Simulation summary

BiIn2GaS6 (20-1) surface [P21/m, #11], top layer S, then BiS | r2SCAN+rVV10 | height of occupied surface states above the valence-band maximum (VBM) 0.54 eV | bulk CBM minus lowest unoccupied surface-state energy 0.44 eV | direction-averaged surface stress (tensile positive) 0.2 N/m
Zn2TeSe [I-42d], Ni on Zn's site | DFT-HSE06 | (1−/0) acceptor level above the valence band 1.38 eV | (1−/0) acceptor level below the conduction band 0.90 eV
CuInW2O8 [C2/c, #15], In_Cu defect | r2SCAN with HSE06 band edges (remark: further charges may be stable) | unpaired electron count at charge +2 0.00 | unpaired electron count at charge +1 1
In4GeS4 (100) surface [Pa-3, #205], top layer In, then In and 2 S, from the bulk band edges | DFT-HSE06 | conduction band minimum below the vacuum level 4.09 eV
Si2ON2 [Cmc21], interstitial Ti | DD-RSH-CAM | (2+/3+) triple donor level above the valence band 1.30 eV | (2+/3+) triple donor level below the conduction band 6.83 eV | (1+/2+) double donor level above the valence band 4.99 eV | (1+/2+) double donor level below the conduction band 3.15 eV | (0/1+) donor level above the valence band 6.23 eV | (0/1+) donor level below the conduction band 1.90 eV
filled skutterudite BaPt4Ge12, neutral V_Ge defect, Ge-rich growth conditions | DFT-r2SCAN | defect formation energy (no ionic relaxation) 1.73 eV | Δμ_tot 0.0 Bohr magnetons
β-Si3N4 [P63/m], O on N's site next to P on Si's site | DFT-HSE06 | E_bind (O_N^{1+} + P_Si^{1+} -> (O_N–P_Si)^{2+}, energy cost of separating the pair) -1.29 eV
Sc6SiS5 [C2/m], (131) surface, ending in Sc6SiS5 over Sc6SiS5 | DFT-r2SCAN | γ_surf 0.69 J m⁻²